First-principles data

Calculations on BaGeTeO6 (P-31c) with r2SCAN yield a square root of the c-axis mean-square displacement (MSD) of O at 298 K of 0.093 Å and a 298 K rms displacement ⟨u_⊥c²⟩^(1/2) of oxygen atoms of 0.085 Å. With r²SCAN+rVV10, we obtain for trigonal Cs3Sb2Cl9 (P-3m1) a square root of the c-axis mean-square displacement (MSD) of Cs at 298 K of 0.195 Å, a 298 K rms displacement ⟨u_⊥c²⟩^(1/2) of cesium atoms of 0.190 Å, a square root of the c-axis mean-square displacement (MSD) of Sb at 298 K of 0.127 Å, a 298 K rms displacement ⟨u_⊥c²⟩^(1/2) of antimony atoms of 0.140 Å, a square root of the c-axis mean-square displacement (MSD) of Cl at 298 K of 0.198 Å and a 298 K rms displacement ⟨u_⊥c²⟩^(1/2) of chlorine atoms of 0.197 Å. Calculations on BiCuOSe (P4/nmm) with r2SCAN yield a square root of the c-axis mean-square displacement (MSD) of Se at 298 K of 0.104 Å and a 298 K rms displacement ⟨u_⊥c²⟩^(1/2) of selenium atoms of 0.103 Å. With r²SCAN+rVV10, we obtain for SrCa5Te6 (C2/m) a root-mean-square displacement of strontium atoms along a at 298 K of 0.105 Å, a u_rms(Sr) along b at 298 K of 0.105 Å, a square root of the c-axis mean-square displacement (MSD) of Sr at 298 K of 0.105 Å, a root-mean-square displacement of calcium atoms along a at 298 K of 0.111 Å, a u_rms(Ca) along b at 298 K of 0.111 Å and a square root of the c-axis mean-square displacement (MSD) of Ca at 298 K of 0.111 Å.